DFT results

- Ag1 Ca2 Cu1 F8 (P-1, triclinic): r2SCAN+U avg. Bader vol. (Ag) 15.3 Å³, avg. Bader vol. (Ca) 11.4 Å³, avg. Bader vol. (Cu) 10.3 Å³, avg. Bader vol. (F) 13.8 Å³